First-principles data

Crystal; System; Method; Remark; Electronic contribution to the reaction energy [eV]; Free energy change of the reaction at 200 °C, 1 bar of each gas [eV]; Free energy change of the reaction at 300 °C, 1 bar of each gas [eV]; Free energy change of the reaction at 400 °C, 1 bar of each gas [eV]
reaction Mo(PhMe)2(g) + 3 H2(g) → Mo(s) + PhMe(g) + 7/2 C2H4(g); -; RPBE//rev-vdW-DF2; this method missed its lab check, putting depositions too far uphill; -1.04; -1.81; -2.05; -2.27
the reaction Co(Me-amd)2(g) + 2/3 Si3H8(g) → CoSi2(s) + HMe-amd(g) + CH3NCNCH3(g) + 1/2 C2H4(g) + 8/3 H2(g); HMe-amd: N,N'-dimethylacetamidine, Me-amd: N,N'-dimethylacetamidinate; RPBE//rev-vdW-DF2; this method missed its lab check, putting depositions too far uphill; -1.39; -3.44; -3.83; -4.22
the reaction MoCl5(g) + 13/4 SiH3CH3(g) → MoSi2(s) + 5/4 SiCl4(g) + 13/4 H2(g) + 13/4 CH4(g); -; RPBE//rev-vdW-DF2; this method missed its lab check, putting depositions too far uphill; -5.40; -6.74; -7.03; -7.31
reaction Ni(tmeda)Cl2(g) + 3 SiH3N(CH3)2(g) → NiSi2(s) + tmeda(g) + 3 HN(CH3)2(g) + SiCl2(g) + 3 H2(g); tmeda: tetramethylethylenediamine; rev-vdW-DF2; this method missed its lab check, putting depositions too far uphill; -0.18; -2.76; -3.28; -3.79
the reaction Ru(C6H6)(chd)(g) → Ru(s) + 5/3 C6H6(g) + C2H4(g); chd: 1,3-cyclohexadiene; rev-vdW-DF2; this method missed its lab check, putting depositions too far uphill; -0.81; -2.16; -2.42; -2.68
reaction Ir(Me-amd)(CO)2(g) + 1/4 O2(g) → Ir(s) + CH3NC(CH3)NCH2(g) + 2 CO(g) + 1/2 H2O(g); Me-amd: N,N'-dimethylacetamidinate; rev-vdW-DF2; this method missed its lab check, putting depositions too far uphill; 1.34; -0.36; -0.67; -0.99
reaction Sc(Me-amd)Cp2(g) + 2 [AlI3]2(g) + 5 H2(g) → Al3Sc(s) + AlCp(g) + CpH(g) + CH3NCCH2(g) + HCN(g) + 12 HI(g); Me-amd: N,N'-dimethylacetamidinate; RPBE//rev-vdW-DF2; this method missed its lab check, putting depositions too far uphill; 17.43; 10.79; 9.59; 8.41
reaction Rh(MeCp)(chd)(g) + 6 N2H4(g) → Rh(s) + 12 HCN(g) + 27/2 H2(g); chd: 1,3-cyclohexadiene; optB88-vdW//rev-vdW-DF2; this method missed its lab check, putting depositions too far uphill; 12.77; -3.47; -6.08; -8.73